* SnPbS₂ [Pmc2₁, No. 26], temperature: 600, bands: hse06, carriers: electrons, doping: 19: r²SCAN's bands fitted to HSE06's (with spin-orbit coupling) band gap used in the calculation (HSE06 with spin-orbit coupling) 0.81 eV
* Zn₃Sb₂Se₆ [I4̄3m, No. 217], temperature: 900, bands: hse06, carriers: electrons, doping: 19: r²SCAN's bands fitted to HSE06's (with spin-orbit coupling) band gap used in the calculation (HSE06 with spin-orbit coupling) 2.70 eV
* BiSbTe₄ [P3m1, No. 156], temperature: 600, bands: hse06, carriers: holes, doping: 19: r²SCAN's bands fitted to HSE06's (with spin-orbit coupling) band gap used in the calculation (HSE06 with spin-orbit coupling) 0.16 eV
* ordered HgAs₀.₅P₁.₅ [Pc, No. 7], temperature: 600, bands: hse06, carriers: holes, doping: 19: r²SCAN's bands fitted to HSE06's (with spin-orbit coupling) band gap used in the calculation (HSE06 with spin-orbit coupling) 1.60 eV
* Mg₂GeTe₄ [Pnma, No. 62], temperature: 900, bands: hse06, carriers: holes, doping: 19: r²SCAN's bands fitted to HSE06's (with spin-orbit coupling) band gap used in the calculation (HSE06 with spin-orbit coupling) 0.93 eV
* NiCd₂O₄ [C2/m, No. 12], temperature: 600, bands: hse06, carriers: holes, doping: 19: r²SCAN's bands fitted to HSE06's (with spin-orbit coupling) band gap used in the calculation (HSE06 with spin-orbit coupling) 1.39 eV
* PtSbAs [P2₁3, No. 198], temperature: 900, bands: hse06, carriers: holes, doping: 19: r²SCAN's bands fitted to HSE06's (with spin-orbit coupling) band gap used in the calculation (HSE06 with spin-orbit coupling) 0.41 eV
* AlAuTi [F4̄3m, No. 216], temperature: 300, bands: hse06, carriers: electrons, doping: 19: r²SCAN's bands fitted to HSE06's (with spin-orbit coupling) band gap used in the calculation (HSE06 with spin-orbit coupling) 1.01 eV
* Zn₁₁SiSb₁₀ [P1, No. 1], temperature: 600, bands: hse06, carriers: holes, doping: 19: r²SCAN's bands fitted to HSE06's (with spin-orbit coupling) band gap used in the calculation (HSE06 with spin-orbit coupling) 0.39 eV
* Mg₃Sb₂ [P3̄m1, No. 164], temperature: 900, bands: hse06, carriers: holes, doping: 19: r²SCAN's bands fitted to HSE06's (with spin-orbit coupling) band gap used in the calculation (HSE06 with spin-orbit coupling) 0.48 eV
* MgAs₄ [P4₁2₁2, No. 92], temperature: 900, bands: hse06, carriers: electrons, doping: 19: r²SCAN's bands fitted to HSE06's (with spin-orbit coupling) band gap used in the calculation (HSE06 with spin-orbit coupling) 1.42 eV
* CuLuO₃ [Pnma, No. 62]: r²SCAN's bands fitted to HSE06's (with spin-orbit coupling) band gap used in the calculation (HSE06 with spin-orbit coupling) 1.70 eV
* Te₂Se [C2, No. 5], temperature: 300, bands: hse06, carriers: holes, doping: 19: r²SCAN's bands fitted to HSE06's (with spin-orbit coupling) band gap used in the calculation (HSE06 with spin-orbit coupling) 0.94 eV
* Sn₃Co₄LaSb₉ [R3, No. 146], temperature: 600, bands: hse06, carriers: electrons, doping: 19: r²SCAN's bands fitted to HSE06's (with spin-orbit coupling) band gap used in the calculation (HSE06 with spin-orbit coupling) 0.40 eV
* Si₄TeS₂ [Pmn2₁, No. 31], temperature: 900, bands: hse06, carriers: holes, doping: 19: r²SCAN's bands fitted to HSE06's (with spin-orbit coupling) band gap used in the calculation (HSE06 with spin-orbit coupling) 0.77 eV
* Bi₂Sn₂Ca₇ [R3̄m, No. 166], temperature: 900, bands: hse06, carriers: holes, doping: 19: r²SCAN's bands fitted to HSE06's (with spin-orbit coupling) band gap used in the calculation (HSE06 with spin-orbit coupling) 0.93 eV